Simulation summary

r2SCAN meta-GGA predicts that O5Pd2TiTl in Imma, #74 has a density of 7.89 g cm⁻³, an energy relative to the most stable decomposition products of 117 meV atom⁻¹, a cohesive energy of the solid of 4.73 eV atom⁻¹ and a N(E_F) of 0.27 per eV per atom.
r²SCAN+rVV10 predicts that Ga2LaP3 in Amm2, #38 has a density of 4.53 g cm⁻³, an energy relative to the most stable decomposition products of 63 meV atom⁻¹, a cohesive energy of the solid of 4.38 eV atom⁻¹ and a N(E_F) of 0.06 per eV per atom.
r²SCAN+rVV10 gives Co5P2Si in P4/nmm, #129 a density of 7.34 g cm⁻³, an energy relative to the most stable decomposition products of 55 meV atom⁻¹, a cohesive energy of the solid of 5.03 eV atom⁻¹ and a N(E_F) of 0.36 per eV per atom.
r²SCAN+U predicts that SrMnZr2O6 in R3 has a density of 5.29 g cm⁻³ and an energy relative to the most stable decomposition products of 64 meV atom⁻¹.